| Compound | Symmetry | Method | Remark | Formation energy [eV/atom] |
|---|---|---|---|---|
| Au₃Ta | P4/mmm, tetragonal | PBEsol | - | -0.10 |
| Ba₂LaSe₆Ta | R3̄, rhombohedral | vdW-DF2 | - | -1.63 |
| Hf₃N₆V₂Zr | P6̄m2, hexagonal | PBEsol | - | -1.51 |
| Pb3Zn2Te5 | I-4m2 | HSE06 | - | -0.33 |
| H₂La₂SeTe | P6̄m2, hexagonal | r2SCAN | - | -1.61 |
| Ga₄S₃Se₂Te | P1, triclinic | BEEF-vdW | - | -0.59 |
| Pb₃Si₂ | R3̄m, rhombohedral | LDA | - | 0.33 |
| B₂BaO₇Sb₂ | R32, rhombohedral | r2SCAN | - | -2.27 |
| Al₄RhSi₂Sr | P4/mmm, tetragonal | rev-vdW-DF2 | - | -0.55 |
| B₃Ir₂ | P6₃/mmc, hexagonal | LAK | - | -0.13 |
| Be₂HgS₄Zn | P4̄2m, tetragonal | rSCAN | doubtful: it includes the strain energy of another functional's geometry | -0.87 |
| AsBa₂PZr₂ | Imma, orthorhombic | PBEsol | - | -0.93 |
| ordered In₀.₂₅Al₀.₇₅P | P3m1, trigonal | rSCAN | doubtful: it includes the strain energy of another functional's geometry | -0.65 |
| AlBiMg₂O₆ | R3, rhombohedral | PBEsol | - | -2.17 |
| ordered Zr₀.₅Hf₀.₅Zn₂ | F4̄3m, cubic | r2SCAN | - | -0.29 |
| Mg4TeS2Se | Pmm2 | PBEsol | - | -1.19 |